{"compound": "Pd1 Te4 Zr1", "space_group": "P-3m1, No. 164", "system": "titanium atom occupying a zirconium lattice site (Ti_Zr), 1 in 4", "method": "rev-vdW-DF2", "electronic DOS in a window of about ±0.4 eV centered on the Fermi energy [states/eV per atom]": 0.519}
{"compound": "Cr1 O2 Sn1", "space_group": "P6_3/mmc, No. 194", "method": "rev-vdW-DF2", "remark": "doubtful", "electronic DOS in a window of about ±0.4 eV centered on the Fermi energy [states/eV per atom]": 0.180}
{"compound": "TiMo6CrN8", "space_group": "P-1", "method": "HSE06", "electronic DOS in a window of about ±0.4 eV centered on the Fermi energy [states/eV per atom]": 0.291}
{"compound": "Ir1 Ta7", "space_group": "Pm-3, No. 200", "system": "neutral iridium-on-tantalum antisite defect (Ir_Ta) (12-fold site), 32-atom cell", "method": "r²SCAN", "electronic DOS in a window of about ±0.4 eV centered on the Fermi energy [states/eV per atom]": 0.694}
{"compound": "Mo1 Ni4 Pt1", "space_group": "F-43m, No. 216", "system": "neutral nickel vacancy (V_Ni), 24-atom cell", "method": "rev-vdW-DF2", "electronic DOS in a window of about ±0.4 eV centered on the Fermi energy [states/eV per atom]": 1.038}
{"compound": "Ni1 Pd9 Sn2", "space_group": "P4/mmm, No. 123", "system": "aluminum atom occupying a tin lattice site (Al_Sn), 1 in 4", "method": "PBEsol", "remark": "doubtful", "electronic DOS in a window of about ±0.4 eV centered on the Fermi energy [states/eV per atom]": 0.978, "largest on-site spin moment [μ_B]": 0.686, "spin polarisation in the vicinity of the Fermi level [%]": -8.44}
{"compound": "Ti2Ir9Co", "space_group": "P4/mmm", "system": "Au substituting for Ir (site 1 of 4), 1 in 36", "method": "r²SCAN", "remark": "not the ground state", "electronic DOS in a window of about ±0.4 eV centered on the Fermi energy [states/eV per atom]": 0.744, "spin polarisation in the vicinity of the Fermi level [%]": 1.92, "total magnetization of the cell [μ_B]": 11.08, "largest on-site spin moment [μ_B]": 2.041}
{"compound": "gupeiite (Fe3Si)", "system": "hafnium atom occupying an iron lattice site (Hf_Fe) (next to 4 Fe and 4 Si), 1 in 24", "method": "r2SCAN+rVV10", "electronic DOS in a window of about ±0.4 eV centered on the Fermi energy [states/eV per atom]": 0.675, "spin polarisation in the vicinity of the Fermi level [%]": -43.34, "total magnetization of the cell [μ_B]": 51.08, "largest on-site spin moment [μ_B]": 2.745}
{"compound": "Cr1 W8", "space_group": "I4/mmm, No. 139", "method": "PBEsol", "electronic DOS in a window of about ±0.4 eV centered on the Fermi energy [states/eV per atom]": 0.542}
{"compound": "Mo1 Se1 Te3 Ti1", "space_group": "P-1, No. 2", "system": "neutral copper interstitial defect (Cu_i), 24-atom cell", "method": "HSE06", "remark": "doubtful: the average over energy may be far from the value at the Fermi level itself, and can even change the other way", "electronic DOS in a window of about ±0.4 eV centered on the Fermi energy [states/eV per atom]": 0.287}
{"compound": "Zr2WMoC4", "space_group": "P2/m", "method": "r2SCAN+SOC", "electronic DOS in a window of about ±0.4 eV centered on the Fermi energy [states/eV per atom]": 0.297}
{"compound": "Pd1 Rh1 Se3", "space_group": "R-3, No. 148", "system": "neutral helium interstitial defect (He_i), 30-atom cell", "method": "SOGGA11", "electronic DOS in a window of about ±0.4 eV centered on the Fermi energy [states/eV per atom]": 0.553}
{"compound": "HfMoSi", "space_group": "P31m", "method": "MS-PBEl", "electronic DOS in a window of about ±0.4 eV centered on the Fermi energy [states/eV per atom]": 0.845}
{"compound": "Ca1 Pd9 Zr2", "space_group": "P4/mmm, No. 123", "system": "tantalum atom occupying a zirconium lattice site (Ta_Zr), 1 in 4", "method": "r²SCAN", "electronic DOS in a window of about ±0.4 eV centered on the Fermi energy [states/eV per atom]": 0.265}
{"compound": "γ-Ag9In4", "system": "neutral silver vacancy (V_Ag) (site 5 of 6), 52-atom cell", "method": "PBEsol", "electronic DOS in a window of about ±0.4 eV centered on the Fermi energy [states/eV per atom]": 0.226}
{"compound": "Cu2 Si2 U1", "space_group": "I4/mmm, No. 139", "system": "strontium atom occupying a uranium lattice site (Sr_U), 1 in 5", "method": "BEEF-vdW", "electronic DOS in a window of about ±0.4 eV centered on the Fermi energy [states/eV per atom]": 0.881, "spin polarisation in the vicinity of the Fermi level [%]": 67.77, "total magnetization of the cell [μ_B]": 9.393, "largest on-site spin moment [μ_B]": 2.205}